hybrid DFT (HSE06) gives α-Bi2O3 (P21/c) a calculated minimum direct band gap of 3.70 eV. When Bi2O3 (β, tetragonal, P-421c) is measured, the band gap is 2.58 eV.

DFT-PBE predicts that orthorhombic VCuLiO₄ (No. 74) has a formation energy per atom of -1.82 eV/atom.

LAK gives defect stannite In₂HgTe₄ a bulk elastic modulus of 26 GPa. In experiments on In2HgTe4 (I-42m), the bulk modulus is 29.9 GPa (defect stannite, single crystal, 77 K or room temperature, ultrasonic pulse superposition).

rVV10 gives hexagonal AgGdGe (No. 189) a speed of sound for longitudinal waves of 3.99 km/s, a transverse elastic wave velocity of 2.26 km/s and a Debye temp. of 267 K.